Simulation summary

## Mo3SSe5 (Cm), sheet, 2 layers
PBE+D3(BJ) results
cleaving energy: 0.57 J m⁻²

## HgMg3S2Se2 (P3m1), (11-20) surface, 4.1 Å film
MACE-MPA-0 (machine-learned potential) results
surface formation energy: 0.23 J m⁻²

## tetragonal Sr₂TiSnO₆(100) surface (I4/m, tetragonal), 8.5 Å slab
PBE results
electron affinity (EA): 3.74 eV

## tetragonal InAgTe₂(100) surface (P-42₁m, tetragonal), 3.7 Å slab
PBEsol results
E_vac − E_VBM: 4.94 eV

## rhombohedral AlInGa₂O₆ (R3, rhombohedral)
MACE-MPA-0 (machine-learned potential) results
speed of sound (shear waves, polycrystal): 3.704 km/s
Debye characteristic temperature from elastic data: 564.8 K

## BN, sheet
PBEsol results
average two-dimensional elastic modulus E_2D: 276.3 N/m

## monoclinic PdIr₃Co₆ (Pm, monoclinic)
SevenNet-0 (machine-learned potential) results
bulk modulus B_0: 218 GPa

## Y2ScGaN4 (Cm), (010) surface, 6.5 Å film
r²SCAN results
surface formation energy: 1.50 J m⁻²

## monoclinic TiPt₃Si₄ (Pm, monoclinic), point defect Ga_Si (site 2 of 4), 1-in-16 replacement
r2SCAN+SOC results
DOS within ~0.4 eV of E_F: 0.430 states/eV per atom

## cubic VNiSi (F-43m, cubic), neutral point defect Ni_V, 24 atoms per supercell, pure elements as reference
MACE-MPA-0 (machine-learned potential) results
E_form: 0.57 eV

## KZnBi (P4/nmm), (100) surface, 11.8 Å film
rSCAN results
WF: 3.15 eV

## rock-salt PbTe, point defect Br_Te, 1-in-16 replacement
PBE results
remark: doubtful
substitutional energy: -0.48 eV

## β-Y2Si2O7 (C2/m), neutral Si vacancy, 33-atom cell
PBEsol0 results
remark: doubtful
computed max. energy gap near E_F: 3.516 eV

## monoclinic Ge₂BiSbTeSe₄ (Cm, monoclinic)
r²SCAN results
remark: doubtful: it includes the strain energy of another functional's geometry
formation energy per atom: -0.19 eV per atom

## rhombohedral Nb₂WCo₉ (R3m, rhombohedral)
PBEsol results
V/N: 11.4 Å3/atom

## monoclinic ZnV₂O₆ (C2, monoclinic), point defect Ti_V, 1-in-8 replacement
PBE results
M_tot per cell: 1 μB
highest spin moment of any atom: 0.303 μB